Computed values

When CoRu3 (0001) (P63/mmc) is calculated with DFT (r2SCAN), the surface energy is 2.58 J/m2. When perovskite-type YRh3B (100) (Pm-3m) is calculated with DFT (r2SCAN), the surface energy is 2.20 J/m2. We ran DFT (r2SCAN) on the (001) surface of CsYSe4 (P4/nbm) (remark: may be polar) and found that its surface energy is 0.75 J/m2. We ran DFT (LDA) on Ti3NbAl2C2 (01-11) (P3m1) and found that its surface energy is 2.56 J/m2. When double perovskite Ba2YBiO6 (100) is calculated with r2SCAN+rVV10, the surface energy is 1.23 J/m2. We ran DFT (PBEsol) on Heusler PrAu2In (211) and found that its surface energy is 1.07 J/m2. We ran DFT (r2SCAN) on the (103) surface of La4Ni3O10 (I4/mmm) and found that its surface energy is 1.38 J/m2. When ScCd3 (21-30) (P63/mmc) is calculated with r2SCAN+rVV10, the surface energy is 1.15 J/m2. We ran DFT (r2SCAN) on the (111) surface of Ca32Ti7WN32 (P1) and found that its surface energy is 1.08 J/m2. When Be2GeSiN4 (100) (Pc) is calculated with r2SCAN+rVV10, the surface energy is 2.58 J/m2. We ran DFT (r2SCAN) on the (0001) surface of WGe2 (P6222) and found that its surface energy is 1.13 J/m2. We ran DFT (r2SCAN) on LaNi2AsN (010) (Cmcm) (nonmagnetic calculation) and found that its surface energy is 1.05 J/m2. We ran r2SCAN+rVV10 on K2Pt2Sn (001) (Immm) and found that its surface energy is 0.37 J/m2. When Gd11YAl20O48 (100) (F222) is calculated with DFT (r2SCAN), the surface energy is 1.74 J/m2. When ThFe4Co (21-31) (P-6m2) is calculated with DFT (r2SCAN), the surface energy is 2.06 J/m2. When Ca7Sc16VSe32 (22-1) (C2/m) is calculated with DFT (r2SCAN), the surface energy is 0.42 J/m2. We ran DFT (r2SCAN) on Sr4CdO5 (310) (I4/m) and found that its surface energy is 0.61 J/m2. When LiAuS (110) (Fddd) is calculated with r2SCAN+rVV10, the surface energy is 0.63 J/m2. We ran DFT (r2SCAN) on the (010) surface of B4PF9 (Pnma) and found that its surface energy is 0.05 J/m2. When Li2SrMg10 (100) (Fmmm) is calculated with DFT (r2SCAN), the surface energy is 0.67 J/m2. When MnFe8 (301) (I4/mmm) is calculated with DFT (r2SCAN), the surface energy is 2.36 J/m2. We ran r2SCAN+rVV10 on the (101) surface of tetragonal scheelite BiVO4 (I41/a) and found that its surface energy is 0.64 J/m2. When Th3Sn2N2 (001) (C2/m) is calculated with r2SCAN+rVV10, the surface energy is 1.06 J/m2. When CaAu2P4 (001) (Fddd) is calculated with DFT (r2SCAN), the surface energy is 0.44 J/m2.